Calculated properties

amorphous InGaO_x (In/Ga = 1/2), Ga atom (bonded to 5 O; 3.76 Å from the defect) at an O vacancy holding one H (charge +1; as H on metal; the missing O was bonded to 3 In and 1 Ga; nearest metals Ga at 1.9 Å, In at 2.1 Å, In at 2.3 Å, In at 2.7 Å and In at 3.6 Å) by DFT (r2SCAN) (remark: such values missed their lab check; a learned potential made the glass) => quadrupole coupling C_Q of ⁷¹Ga 19.0 MHz, field-gradient asymmetry η 0.66
amorphous Ga-Zn oxide (Ga:Zn = 5:1), Ga atom (bonded to 4 O; to 5 O without the defect; 3.04 Å from the defect) at interstitial H (charge +1; as a hydroxyl; nearest metals Ga at 2.4 Å, Ga at 2.5 Å, Ga at 2.9 Å, Ga at 3.0 Å and Ga at 3.0 Å) by HSE06 on r²SCAN geometries (remark: such values missed their lab check; a learned potential made the glass) => quadrupole coupling C_Q of ⁷¹Ga -24.7 MHz